## Ru (0001), bare, reaction Hf(NMe2)4 → C8H23HfN4* + H* (by C-H scission; Hf(NMe2)4 = tetrakis(dimethylamido)hafnium) at a full inhibitor layer of 2,2,6,6-tetramethyl-3,5-heptanedione (enol) (bound by Hthd → C11H19O2* + ½ H2; 1.9 per nm²), 1.57 nm² cell, gas at 10 Pa
transition-state theory on optB88-vdW//r2SCAN+rVV10 results
remark: not checked against measurements; with estimated vibrations
Arrhenius activation energy for reaction from the adsorbed state (250 °C): 1.43 eV
log10 of the first-order rate constant for reaction of the adsorbed species, in s⁻¹, at 250 °C: -5.1
log10 of the reaction probability per surface collision at 250 °C: -16.9

## substitutional F on the Se site in freestanding 1T-HfSe2 monolayer
rev-vdW-DF2 results
remark: depends on the cell's size; a lower bound, as the guest's own compounds aren't counted; not checked against measurements
formation energy at q = 0 under hafnium-rich conditions with F2 gas as the fluorine source: -4.34 eV
formation energy at q = 0 under selenium-rich conditions with F2 gas as the fluorine source: -2.43 eV

## substitutional Ni at the Si site 4.2 Å below the Si-terminated (011) surface of MnP-type RhSi, axes b < a < c
rev-vdW-DF2 results
remark: this method missed its lab check on pure metals
substitution energy E_sub (Ni from FM bulk Ni, Si to bulk Si): 2.67 eV

## a-InGaZnO4 at a low density of 4.75 g/cm³, Ga atom (bonded to 4 O; to 5 O without the defect; 2.18 Å from the defect) at an O vacancy holding one H (charge +1; as H on metal; the missing O was bonded to 1 In, 1 Ga and 2 Zn; nearest metals Zn at 1.7 Å, Zn at 1.9 Å, Ga at 2.2 Å, In at 2.5 Å and Zn at 3.1 Å)
LAK on r2SCAN geometries results
remark: such values missed their lab check; a learned potential made the glass
C_Q (e²qQ/h) of ⁷¹Ga: 32.2 MHz

## second transition state in the aqueous cleavage of the Si-O bond of Si(OSiH3)2(CH3)-OSiH3 (a cluster model of a low-k organosilicate) by F⁻, 3 further explicit waters, etchant at 1 mol/L, associative path; at this point: Si-O breaks
B3LYP-D4/C-PCM results
Si–O_LG distance (LG: leaving group): 2.393 angstrom
magnitude of the imaginary frequency ν‡: 144 1/cm

## reaction Y(NH2)(g) + e⁻ → Y⁺(g) + NH2(g) + 2e⁻
PBE0-D3(BJ)//ωB97X-D3(BJ) results
remark: not checked against measurements; a ground state's spin is unsure
thermochemical reaction threshold ΔE(0 K): 10.39 eV

## isolated Xe⁰–Pt⁰ atom pair, lowest electronic state found, relative to the separate atoms
scalar-relativistic r2SCAN results
remark: not checked against measurements
potential energy of interaction with the atoms 0.9 Å apart: 544.4 eV
potential energy of interaction with the atoms 1 Å apart: 344.2 eV
potential energy of interaction with the atoms 1.1 Å apart: 218.4 eV

## monoclinic Ga2O3, substitutional carbon on the oxygen site next to substitutional carbon on the oxygen site, charge -1, at a 3-fold site of O, Ci but nearly C2h symmetry
HSE06 at r2SCAN's lattice results
d(C–C) at the defect: 1.464 angstrom

## SiH3I(ads) → SiH2I(ads) + H(ads) on the Cu(111) surface
r2SCAN+rVV10//rev-vdW-DF2 results
remark: not checked against measurements
ΔE_rxn (species adsorbed separately): -0.71 eV

## aqueous conversion of [CdF(OH)(H2O)3] (distorted trigonal bipyramidal, singlet) to [CdF(OH)(H2O)] (T-shaped, singlet), balanced by liquid water
ωB97M-V/SMD//B3LYP-D4 with no outer waters results
remark: not checked against measurements; a structure keeps a stray imaginary mode
standard Gibbs free energy change at 25 °C: 12.5 kJ/mol

## first transition state in the aqueous cleavage of the Si-Si bond of SiH2F-SiH3 (a cluster model of silicon) by water, 3 further explicit waters, in pure water, associative path; at this point: Si-O forms and 2 H transfers
ωB97M-V/SMD//B3LYP-D4 results
Si–Si(leaving group) Wiberg bond index: 0.94
net atomic charge of the silicon centre from intrinsic atomic orbitals: 0.93 e
intrinsic atomic orbital (IAO) charge of the departing silicon: 0.30 e
Wiberg index for the partially formed Si-O bond: 0.45

## [Au(CH4N2S)(H2O)]⁺ dissolved in water, linear, singlet, ligand bound by 1 S; ligand, in any protonation state: thiourea
ωB97M-V/SMD//B3LYP-D4 with no outer waters results
partial charge on Au from IAO population analysis: 0.45 e
intrinsic atomic orbital charge on the thiourea ligand: 0.39 e
sum of IAO atomic charges over the coordinated water molecule: 0.16 e
maximum hydrogen IAO charge: 0.450 e

## bare (110)-oriented molybdenum surface, ordered monolayer of the alkyne C12H5F17 (R-C≡CH → RCC* + ½ H2, R = 1H,1H,2H,2H-perfluorodecyl), 2.38 molecules per nm², 1 per cell
optB88-vdW on rev-vdW-DF2 geometries results
remark: not checked against measurements; noisy by about 0.05 eV
work function of the surface without the monolayer: 4.85 eV

## CH3NCH2 adsorbed on the Si-terminated CoSi2(111) surface
detailed balance with unit sticking on r2SCAN+rVV10//rev-vdW-DF2 results
remark: the same calculation in rev-vdW-DF2 missed its lab check on binding energies
log10 k_des(200 °C) in s⁻¹: 0.3
log10 k_des(300 °C) in s⁻¹: 3.4
log10 k_des(400 °C) in s⁻¹: 5.6

## amorphous In-Zn oxide (In:Zn = 5:1), In atom (bonded to 5 O; 3.08 Å from the defect) at interstitial H (charge -1; as H on metal; nearest metals In at 1.9 Å, In at 1.9 Å, Zn at 2.8 Å, Zn at 2.9 Å and In at 3.1 Å)
r²SCAN results
remark: such values missed their lab check, which had only other elements; a learned potential made the glass; usually not the lowest form at this charge; includes a lasting rearrangement of the glass
¹¹⁵In quadrupolar coupling constant C_Q: 194 MHz
η (EFG): 0.56

## aqueous oxidation of the Si-H bond of Si(BH3⁻)(SiH3)(OH)-H (a cluster model of silicon with boron) by HO2⁻, 3 further explicit waters, etchant at 1 mol/L, multistep oxidation
PBE0-D3(BJ)/SMD//B3LYP-D4 results
remark: this method missed its lab check; continuum solvation is poor at so high a charge
G_rel of the reactant complex (RC) at 25 °C, with the infinitely separated reactants set to zero: 14.3 kJ/mol
ΔG of TS1 for Si-O bond formation at 25 °C with respect to the separate reactants: 47.5 kJ/mol
ΔG of the adduct intermediate with respect to the separate reactants at 25 °C: 44.4 kJ/mol
TS2 free energy relative to the sum of the isolated reactants (H-O forms as Si-H and O-O break with H transfer, T = 25 °C): 84.5 kJ/mol
free energy of the product complex with respect to the isolated reactants at 25 °C: -418.4 kJ/mol

## hafnium silicide Hf2Si in I4/mcm, No. 140, r2SCAN structure
r2SCAN + spin-orbit coupling + Boltzmann transport with a constant relaxation time results
remark: the same calculation in r2SCAN missed its lab check on Hall coefficients for a constant mean free path; a component's sign depends on the scattering that is assumed; so anisotropic that a polycrystal's value can lie far from the mean
295 K ordinary Hall coeff. (low field, B along a, − for electrons, + for holes): 1.34 ×10⁻¹⁰ m³/C
low-field ordinary R_H (295 K, H ∥ c): 24.0 ×10⁻¹⁰ m³/C
295 K ordinary Hall coeff. (low field, avg. over directions, − for electrons, + for holes): 8.91 ×10⁻¹⁰ m³/C

## bare α-Al2O3 (0001) substrate, surface Al atom (bonded to 3 O, and to C of the adsorbate; 0.4 Å above the adsorbate-free surface's top heavy atom; one of 2 alike) beside intact adsorbed AlMe2(OiPr), coverage 0.73 per nm²
r2SCAN ΔSCF on r2SCAN+rVV10 geometries results
remark: its lab check passed, but had no case like this; at best metastable, as a reacted form is lower
ΔE_B(Al 2p3/2) relative to the substrate line: 0.17 eV
initial-state part of BE(Al 2p3/2) − BE(substrate Al 2p3/2): -0.07 eV
final-state component of the Al 2p3/2 CLS (referenced to the substrate line): 0.24 eV

## adsorbed Al(N(CH3)2)(C2H5)2 on the Al-terminated (110) facet of Al3Ta
optB88-vdW//rev-vdW-DF2 results
remark: the same calculation in rev-vdW-DF2 missed its lab check; some starts fell apart, so it may be short-lived
binding energy to the surface (negative if bound): -2.10 eV
E_form using solid Al and CH4, NH3 and H2 gases as references: 2.11 eV

## gaseous TaF2Cl2⁻, singlet, anion of: dichlorodifluorotantalum
ωB97X-D3(BJ) results
centre-to-ligand Ta–F distance: 1.905 angstrom
centre-to-ligand Ta–Cl distance: 2.370 angstrom
Cl–Ta–Cl angle: 180 °
θ(Cl–Ta–F): 90 °
F–Ta–F angle: 180 °

## gaseous RuH2Cl, name: chlorodihydridoruthenium
ωB97X-D3(BJ) results
remark: a species has a lower, rearranged form
harmonic vibrational frequency of mode 1 of 6 (ascending order): 422 1/cm
harmonic vibrational frequency of mode 2 of 6 (ascending order): 464 1/cm
harmonic vibrational frequency of mode 3 of 6 (ascending order): 532 1/cm
harmonic vibrational frequency of mode 4 of 6 (ascending order): 746 1/cm
harmonic vibrational frequency of mode 5 of 6 (ascending order): 2243 1/cm
harmonic vibrational frequency of mode 6 of 6 (ascending order): 2299 1/cm

## Ag_Mo defect in a free-standing 2H-MoS2 monolayer
rev-vdW-DF2 results
lowest-energy charge state for a mid-gap Fermi level: 0.00 e

## H-terminated 4H-SiC(000-1) with bilayer steps, reaction H* + H* → H2(g) (recombinative desorption) at two neighbouring atoms of a step's edge (Si-H and Si-H), 2.62 nm² cell
transition-state theory on rev-vdW-DF2//r2SCAN+rVV10 results
remark: r2SCAN+rVV10 missed its lab check on barriers; a spin crossing wasn't calculated
log₁₀ of the first-order rate constant for barrier crossing at 1100 °C, in s⁻¹: 3.9
log₁₀ of the first-order rate constant for barrier crossing at 1350 °C, in s⁻¹: 5.6
log₁₀ of the first-order rate constant for barrier crossing at 1600 °C, in s⁻¹: 6.8

## amorphous HfO2 sandwiched between two Ru(0001) electrodes, Hf atom (bonded to 5 O at 2.03 to 2.15 Å and 3 Ru at 3.05 to 3.57 Å; 2.8 Å into the amorphous HfO2 from the electrode's outer plane) in a stack
r²SCAN results
remark: one small model of the interface; the stack has a lower, rebuilt form
topological (Bader) charge of Hf in the ground state: 2.55 e
number of screening electrons drawn onto the core-hole atom in states within roughly 1 eV of the Fermi energy: 0.40